Ga2InTeSe2 (space group No. 156), -2% isotropic strain within the (0001) plane; mBEEF; calculated smallest direct gap: 0.986 eV
Sn3Ag2Sr (space group No. 191), constrained to the SrAg2Al3 lattice; PBEsol+D3(BJ); density of states within about 0.2 eV of the Fermi level: 0.323 states/eV per atom